We ran r²SCAN on LiS (space group Fm-3m) and found that its density of states within about 0.2 eV of the Fermi level is 0.918 states/eV per atom, its mean Fermi velocity is 4.371 10⁵ m/s and its energy relative to the P63/mmc structure is 480.9 meV/atom. When Li2RhGa (space group F-43m) (-1.2% biaxial strain in the (001) plane) is calculated with GGA-PBEsol, the density of states within about 0.2 eV of the Fermi level is 0.328 states/eV per atom, the mean Fermi velocity is 7.734 10⁵ m/s, the energy relative to the unstrained cell is 1.330 meV/atom and the mean in-plane stress, positive in tension is -1.192 GPa. When rhombohedral Mg4Li3Ge (space group #166) is calculated with SCAN, the density of states within about 0.2 eV of the Fermi level is 0.339 states/eV per atom. When hexagonal YPdGa (space group #189) (-2.4% biaxial strain in the (0001) plane) is calculated with r²SCAN (remark: doubtful), the density of states within about 0.2 eV of the Fermi level is 0.657 states/eV per atom and the energy relative to the unstrained cell is 10.43 meV/atom. We ran HSEsol+SOC on orthorhombic Ba3O (space group #67) and found that its density of states within about 0.2 eV of the Fermi level is 0.865 states/eV per atom. We ran GGA-PBEsol on tetragonal Sc5RhNi4 (space group #123) and found that its density of states within about 0.2 eV of the Fermi level is 0.598 states/eV per atom. We ran AM05 on Sb2B3N5 (space group I-4m2) (on the lattice of Al2B3N5) and found that its density of states within about 0.2 eV of the Fermi level is 0.095 states/eV per atom. We ran r²SCAN on LaNiSb2 (space group P4/nmm) and found that its density of states within about 0.2 eV of the Fermi level is 0.605 states/eV per atom. When BaMgAg2Al (space group I-4m2) is calculated with LAK, the density of states within about 0.2 eV of the Fermi level is 0.526 states/eV per atom. We ran OFR2 on B1 GaP and found that its density of states within about 0.2 eV of the Fermi level is 0.535 states/eV per atom and its mean Fermi velocity is 8.050 10⁵ m/s. We ran HSE06 on cubic CrTl (space group #227) and found that its density of states within about 0.2 eV of the Fermi level is 0.369 states/eV per atom and its largest spin moment on one atom is 4.417 μB. We ran HSE06 on tetragonal Hf2FeIr2CoGa2 (space group #115) and found that its density of states within about 0.2 eV of the Fermi level is 0.125 states/eV per atom, its spin polarisation near the Fermi level is 92.66 %, its shear modulus (Hill average) is 100.1 GPa, its Young's modulus (Hill average) is 257.6 GPa, its elastic constant C11 is 348.7 GPa and its elastic constant C12 is 104.7 GPa.